Simulation summary

formula & space group & case & theory & remark & result & observed \\
\hline
tetragonal ordered Ga$_{0.5}$Al$_{0.5}$P & P$\bar{4}$m2, #115 & ε_[100] = +3%, uniaxial & DFT (PBEsol) & - & unit-cell edge length c 5.372 Å; volumetric mass density 3.200 g cm⁻³; average nearest-neighbor distance ⟨d$_{NN}$⟩ 2.363 Å; minimum first-shell distance around Al 2.364 Å; first-shell Al bond distance (max.) 2.385 Å; mean ε$_{trans}$ -0.754 % & - \\
tetragonal Mn$_{2}$CuGe & P4/mmm, #123 & - & HSEsol & doubtful: it relaxed to a cell whose proportions differ from the given one's by over 8% & transverse sound velocity v$_{t}$ of the polycrystalline aggregate 2.695 km s⁻¹; Debye temperature Θ$_{D}$ from the average sound velocity 364.6 K & - \\
tetragonal YSc$_{2}$InP & P4/mmm, #123 & - & SevenNet-l3i5 (machine-learned potential) & - & V/N 25.2 Å³/atom & - \\
CsCl-type CsI & Pm-3m & - & DFT-LDA & - & G$_{Hill}$ 9.99 GPa; Young's modulus E in the Hill approximation 25.03 GPa; elastic tensor component C$_{11}$ 29.37 GPa; elastic tensor component C$_{12}$ 10.56 GPa; elastic tensor component C$_{44}$ 10.41 GPa & shear modulus = 7.2 GPa, Young's modulus = 18 GPa (cubic, polycrystal, 293 K), C11 = 24.46 GPa (CsCl type, single crystal, 298 K), C12 = 6.7 GPa (single crystal, 298 K, adiabatic), C44 = 6.3 GPa (CsCl type, single crystal, 298 K) \\